First-principles data

* (100) Al<sub>4</sub>InAs<sub>3</sub>Sb<sub>2</sub> surface (Imm2), 8.4 Å thick film: SCAN CBM depth below vacuum 4.10 eV
* Sr2CdSb2 (Cmc21), (100) surface, 4.7 Å film: r2SCAN meta-GGA CBM depth below vacuum 3.15 eV
* ZrSnO4 (I-4m2), (100) surface, 5.9 Å film: HISS+SOC CBM depth below vacuum 3.05 eV
* MgS2 (Pa-3), (110) surface, 8.6 Å film: TM CBM depth below vacuum 3.30 eV
* Cs2SnBrI3 (Immm), (100) surface, 5.8 Å film: r2SCAN meta-GGA CBM depth below vacuum 2.80 eV
* Ba2Hf3O8 (C2/m), (110) surface, 17.1 Å film: GGA-PBEsol CBM depth below vacuum 1.40 eV
* (11-20) HgGe<sub>2</sub>S<sub>2</sub> surface (R-3m), 3.6 Å thick film: r2SCAN meta-GGA CBM depth below vacuum 4.72 eV
* Bi<sub>5</sub>SbSe<sub>3</sub>Te<sub>6</sub>, atomically thin sheet: HISS+SOC (remark: doubtful) CBM depth below vacuum 5.32 eV
* CaOCl, atomically thin sheet: GGA-PBEsol CBM depth below vacuum 4.33 eV
* ZrTiSnS6, sheet: DFT-LDA CBM depth below vacuum 6.21 eV
* (100) In<sub>2</sub>BaTe<sub>4</sub> surface (I422), 4.2 Å thick film: r2SCAN meta-GGA CBM depth below vacuum 3.60 eV
* (11-20) HgK<sub>4</sub>P<sub>2</sub> surface (R-3m), 8.4 Å thick film: PBE0@PBE CBM depth below vacuum 2.01 eV
* (110) strontium pyrotantalate surface (C2/m), 11.2 Å thick film: HSE06 hybrid DFT CBM depth below vacuum 1.58 eV
* Pb5SSe3Te (I4mm), (100) surface, 4.3 Å film: BLYP CBM depth below vacuum 3.11 eV
* (0001) yttrium(III) fluoride surface (P-3c1), 3.5 Å thick film: r2SCAN meta-GGA CBM depth below vacuum 1.76 eV
* (001) pyrite-type zinc dioxide surface, 7.3 Å thick film: HSE06 hybrid DFT CBM depth below vacuum 2.27 eV
* PbMg<sub>2</sub>S<sub>3</sub>, (11-20) slab, around 8 Å in thickness, indices relative to the ordered structure's axes, outermost Pb exchanged for Zn: GGA-PBEsol CBM depth below vacuum 4.37 eV
* (11-20) silver gallium ditelluride surface (R3m), 8.9 Å thick film: r2SCAN+SOC CBM depth below vacuum 4.26 eV
* trigonal LaSnSbO6 (P312, no. 149), (11-20)-oriented surface, film thickness 8.0 Å: HSE06 hybrid DFT CBM depth below vacuum 4.04 eV
* (100) aluminium antimonide surface (P4<sub>2</sub>/mnm), 18.7 Å thick film: HSE06 hybrid DFT CBM depth below vacuum 4.64 eV [experimental value: AlSb (zincblende, F-43m): electron affinity = 3.64 eV (298 K)]
* InSbGeTe4 (R3m), sheet, 1 layer: SCAN (remark: doubtful) CBM depth below vacuum 4.41 eV
* (010) OsCs<sub>2</sub>O<sub>2</sub>F<sub>4</sub> surface (C2/m), 12.6 Å thick film: HSEsol+SOC CBM depth below vacuum 3.48 eV
* (010) Ga<sub>4</sub>InNAs<sub>4</sub> surface (Cm), 5.9 Å thick film: GGA-PBEsol CBM depth below vacuum 4.58 eV
* BiTeS (C2/m), (010) surface, 4.3 Å film: GGA-PBEsol CBM depth below vacuum 4.24 eV
* (11-20) SnCsSb surface (P6<sub>3</sub>mc), 9.0 Å thick film: GGA-PBEsol CBM depth below vacuum 2.96 eV
* C<sub>2</sub>N<sub>2</sub>H<sub>5</sub>Cl (Cmc2<sub>1</sub>), atomically thin sheet, layer count 1: rVV10 (remark: doubtful) CBM depth below vacuum 2.55 eV
* Ga<sub>2</sub>Mg<sub>2</sub>S<sub>5</sub> (P-3m1), atomically thin sheet, layer count 1: DFT-LDA CBM depth below vacuum 4.22 eV
* (110) BiAsSe surface (Pnma), 7.0 Å thick film: r2SCAN meta-GGA CBM depth below vacuum 4.31 eV
* (11-20) Au<sub>2</sub>Sr<sub>2</sub>PAs surface (P-6m2), 8.8 Å thick film: TASK CBM depth below vacuum 2.32 eV
* (100) MgRb<sub>2</sub>HF<sub>3</sub> surface (Immm), 4.0 Å thick film: DFT-LDA CBM depth below vacuum 0.95 eV
* Zr<sub>2</sub>S<sub>3</sub>Se (Pmn2<sub>1</sub>), atomically thin sheet, 2 layers thick: HSE06+D3 (remark: doubtful) CBM depth below vacuum 5.17 eV
* (11-20) IrBaSbO<sub>6</sub> surface (P312), 10.6 Å thick film: GAM CBM depth below vacuum 5.16 eV